Computed values

When the YAlO3(010)/NiAl(110) interface is calculated with r²SCAN+rVV10, the interlayer distance at the interface is 1.80 Å.

When the SrO(001)/Pt3Sn(111) interface is calculated with r²SCAN+rVV10, the interlayer distance at the interface is 2.59 Å.

We ran r²SCAN+rVV10 on the V-terminated VB2(0001)/TiN(001) interface and found that its interlayer distance at the interface is 1.99 Å.

When the Si2N2O(010)/Co(0001) interface is calculated with r²SCAN+rVV10, the interlayer distance at the interface is 1.57 Å.

When the CeO2(110)/Rh(111) interface is calculated with r²SCAN+rVV10, the interlayer distance at the interface is 2.06 Å.

We ran r²SCAN+rVV10 on the MgO(110)/Nb(110) interface and found that its interlayer distance at the interface is 2.19 Å.

We ran r²SCAN+rVV10 on Al(111) on MoO2(−101) (tugarinovite structure) and found that its interlayer distance at the interface is 1.40 Å.

We ran r²SCAN+rVV10 on the NbN(110)/Pd(001) interface and found that its interlayer distance at the interface is 1.98 Å.

We ran r²SCAN+rVV10 on the β-silicon nitride-structured Si3N4(0001)/Ir(001) interface and found that its interlayer distance at the interface is 1.53 Å.

When Ir(111) on LaScO3(001) (orthorhombic perovskite structure) is calculated with r²SCAN+rVV10, the interlayer distance at the interface is 2.03 Å.

When Cu3Au(111) on KCl(110) (rock salt structure) is calculated with r²SCAN+rVV10, the interlayer distance at the interface is 2.75 Å.

We ran r²SCAN+rVV10 on the PbF2(110)/Au(111) interface and found that its interlayer distance at the interface is 2.90 Å.

When Bi(0001) on LaScO3(001) (orthorhombic perovskite structure) is calculated with r²SCAN+rVV10, the interlayer distance at the interface is 2.68 Å.

We ran r²SCAN+rVV10 on Bi(0001) on Nb2O5(111) (B-type pentoxide structure) and found that its interlayer distance at the interface is 2.37 Å.

When the MgF2(110)/Ag(111) interface is calculated with r²SCAN+rVV10, the interlayer distance at the interface is 2.32 Å.

We ran r²SCAN+rVV10 on the tetragonal zirconia-structured HfO2(101)/Au(001) interface and found that its interlayer distance at the interface is 2.06 Å.

When the CaO(001)/Rh(111) interface is calculated with r²SCAN+rVV10, the interlayer distance at the interface is 2.51 Å.

When the SrO(001)/Hf(0001) interface is calculated with r²SCAN+rVV10, the interlayer distance at the interface is 2.52 Å.

We ran r²SCAN+rVV10 on Ag(001) on Al2SiO5(001) (andalusite structure) and found that its interlayer distance at the interface is 2.05 Å.

When the KTaO3(110)/Na(110) interface is calculated with r²SCAN+rVV10, the interlayer distance at the interface is 1.18 Å.

When the CaF2(110)/Ba(110) interface is calculated with r²SCAN+rVV10, the interlayer distance at the interface is 2.33 Å.

When the Ti-terminated Ti2AlC(0001)/Co(0001) interface is calculated with r²SCAN+rVV10, the interlayer distance at the interface is 2.17 Å.

When the baddeleyite-structured ZrO2(111)/Sn(100) interface is calculated with r²SCAN+rVV10, the interlayer distance at the interface is 2.28 Å.

When the BeAl2O4(100)/Al3Sc(111) interface is calculated with r²SCAN+rVV10, the interlayer distance at the interface is 1.86 Å.

When Hf(0001) on HfO2(100) (polar orthorhombic hafnia structure) is calculated with r²SCAN+rVV10, the interlayer distance at the interface is 1.41 Å.

We ran r²SCAN+rVV10 on the Mo2C(101)/Ni(001) interface and found that its interlayer distance at the interface is 1.57 Å.

When Pt(111) on AlPO4(10−12) (berlinite structure) is calculated with r²SCAN+rVV10, the interlayer distance at the interface is 2.16 Å.

When the Nb2O5(110)/Ru(0001) interface is calculated with r²SCAN+rVV10, the interlayer distance at the interface is 2.09 Å.

We ran r²SCAN+rVV10 on the AlF3(10−10)/Al(111) interface and found that its interlayer distance at the interface is 2.78 Å.

When the Si-terminated La2SiO5(010)/Sb(0001) interface is calculated with r²SCAN+rVV10, the interlayer distance at the interface is 2.44 Å.

We ran r²SCAN+rVV10 on the TiO2-terminated SrTiO3(001)/Zn(0001) interface and found that its interlayer distance at the interface is 2.49 Å.

We ran r²SCAN+rVV10 on the LaScO3(100)/CuAu(101) interface and found that its interlayer distance at the interface is 2.05 Å.